crystal  case  method  remark  result
SiH3SiHSiH3 on the Si-terminated TiSi2(111) slab (Strukturbericht C54, initial Br adatom density 8.8 per nm²)  slab cell with a surface area of 1.36 nm²  r2SCAN+rVV10//rev-vdW-DF2  the same calculation in rev-vdW-DF2 missed its lab check on clean surfaces; the surface itself rearranges; the layer rearranges into a higher form than its reference, and a lower one may exist; the layer has a lower arrangement that the search missed; the search may have missed a lower arrangement of the layer; may include a further rebuilding of the surface; the layer is metastable  formation energy (against SiH4(g) and H2(g)) 0.02 eV; change in adsorption energy from the clean surface (positive if weaker) 0.69 eV
SiH3 on the (111) surface of rhodium precovered with 4.0 chlorine atoms per nm²  slab cell with a surface area of 1.01 nm²  rev-vdW-DF2  this method missed its lab check on clean surfaces; an adsorbed state may be short-lived  formation energy (against SiH4(g) and H2(g)) -1.94 eV
BO adsorbed on the Si-terminated (112) surface of tetragonal WSi2  -  RPBE//rev-vdW-DF2  the same calculation in rev-vdW-DF2 missed its lab check  formation energy (against BH3(g), H2O(g) and H2(g)) -1.23 eV
cyclo[C(CH3)(NCH3)N(CH3)Si] surface species on iridium (111)  -  r2SCAN+rVV10//rev-vdW-DF2  the same calculation in rev-vdW-DF2 missed its lab check  formation energy (against CH4(g), NH3(g), SiH4(g) and H2(g)) 1.73 eV
chlorine interstitial in a-InGaZnO4  at a site where it rests at charge -1 as a chloride ion, with Cl bonded to Zn at 2.39 Å, In at 2.70 Å, Zn at 2.71 Å, In at 2.83 Å, Fermi level at the conduction band minimum, against ½Cl2  r2SCAN  a learned potential made the glass; not checked against measurements; one site in one model; includes a lasting rearrangement of the glass  formation energy (charge -1) -0.87 eV
CH2 adsorbed on Al/Ni-terminated NiAl(110)  -  optB88-vdW//rev-vdW-DF2  the same calculation in rev-vdW-DF2 missed its lab check  formation energy (against CH4(g) and H2(g)) 1.50 eV
O-O dimer formed by self-trapped holes (peroxide, defect charge +2) in an amorphous oxide with cation ratio In:Ga:Zn = 1:1:4  on atoms within a few Å of an O site at the top of the valence band, originally bonded to Zn at 1.93 Å, Zn at 1.98 Å, Zn at 2.00 Å, Zn at 2.04 Å, Fermi level at the conduction band minimum, against the perfect film  HSE06  a learned potential made the glass; not checked against measurements, and a related check on crystals missed; one site in one model  formation energy (charge +2) 3.54 eV
BHOC(CH3)(CHC(CH3)(O)) adsorbed on Mo(321)  -  rev-vdW-DF2  this method missed its lab check  formation energy (against BH3(g), H2O(g), CH4(g) and H2(g)) 0.17 eV
adsorbed H atom on Ru(10-11)  -  RPBE//rev-vdW-DF2  the same calculation in rev-vdW-DF2 missed its lab check  formation energy (against H2(g)) -0.53 eV
CH3CCHC(CH2)O/NiSi(111) with mixed Ni/Si termination  -  r2SCAN+rVV10//rev-vdW-DF2  the same calculation in rev-vdW-DF2 missed its lab check  formation energy (against CH4(g), H2O(g) and H2(g)) 4.46 eV
MoHCp adsorbed on Mo/N-terminated β-Mo2N(001)  -  RPBE//rev-vdW-DF2  the same calculation in rev-vdW-DF2 missed its lab check  formation energy (against Mo(s), CH4(g) and H2(g)) 6.00 eV
Sc(CH3C(O)CHC(CH2)O)(acac)2 adsorbed on Sc/Si-terminated ScSi(010) (axes c < a < b)  acac: acetylacetonate  rev-vdW-DF2  this method missed its lab check; the program warned about an electronic state  formation energy (against Sc(s), CH4(g), H2O(g) and H2(g)) 4.70 eV
CHCHCHCC adsorbed on Si-terminated hexagonal MoSi2(10-11)  -  RPBE//rev-vdW-DF2  the same calculation in rev-vdW-DF2 missed its lab check  formation energy (against CH4(g) and H2(g)) 7.25 eV
O-vacancy defect near the interface between Al2O3 and GaN(0001)  4.8 Å inside the a-Al2O3 layer, measured from interface 1 with the Ga-face (0001) of GaN, site bonded to 3 Al atoms, with the Fermi level at the GaN VBM and the O2 molecule as the chemical-potential reference  r2SCAN  one site in one model; not checked against measurements  formation energy (charge 0) 6.36 eV
F dopant at the O site of amorphous In-Zn-O with cation ratio In:Zn = 1:3  O site, host d(O–Zn) = 1.98, 2.03, 2.04 Å and d(O–In) = 2.06 Å, EF = E_CBM, μ = ½E(F2) and ½E(O2)  HSE06  a learned potential made the glass; not checked against measurements; one site in one model  formation energy (charge +1) -1.55 eV
RuCl adsorption on Ru/Si-terminated CsCl-type RuSi(110)  -  optB88-vdW//rev-vdW-DF2  the same calculation in rev-vdW-DF2 missed its lab check  formation energy (against Ru(s), HCl(g) and H2(g)) 0.15 eV